Within HSE06-D3(BJ), the band of the bend of OH bonded to Si (mixed with the Si-O stretch of OH bonded to Si; the lower in wavenumber of 2 such; one mode per cell) at the reacting site after the step O-HfCl3* + H2O2 → O-HfCl2(OOH)* + HCl (earlier: HfCl4 binds at O-H and loses Cl as HCl) on hydroxylated (101) face of α-cristobalite SiO$_{2}$ with 4.9 OH nm⁻² present as single silanols (slab model with a cell area of 1.6 nm²) (remark: not checked against measurements; the product may have lower forms) is found to have an infrared intensity (per cell, field normal to the surface) of 81 km/mol.